Computed values

Q: What does r2SCAN give for a (001) slab of tetragonal Ba5Ga2Bi in No. 140?
A: The work function is 2.96 eV.

Task: estimate the r2SCAN result for a (10-10) slab of hexagonal Ni2Si3 in No. 194 (spin-paired calculation).
Answer: work function 4.89 eV

Task: estimate the r²SCAN+rVV10 result for a (150) slab of orthorhombic CaGa in No. 63.
Answer: work function 2.93 eV

Task: estimate the r2SCAN result for a (110) slab of orthorhombic Ta3Al in No. 63.
Answer: work function 4.16 eV

Task: estimate the r2SCAN result for a (201) slab of triclinic Ag3Au2 in No. 2.
Answer: work function 4.67 eV

Task: estimate the r2SCAN result for a (010) slab of orthorhombic TaW3 in No. 71.
Answer: work function 4.78 eV

Q: What does r2SCAN give for the (110) surface of Li3ZnAl2 in P21/m?
A: The work function is 3.02 eV.

Q: What does r2SCAN give for the (100) surface of Pd2PtCu in Cmmm?
A: The work function is 4.86 eV.

Task: estimate the r2SCAN result for a (100) slab of tetragonal MnFe2Co4Ge in No. 139.
Answer: work function 4.78 eV

Q: What does r2SCAN give for the (01-12) surface of Pd3Te8 in R-3?
A: The work function is 4.67 eV.

Task: estimate the r²SCAN+rVV10 result for the (021) surface of Hf2CuGe4 in Cmcm.
Answer: work function 4.65 eV

Task: estimate the r2SCAN result for a (103) slab of tetragonal LuCuAsO in No. 129.
Answer: work function 4.49 eV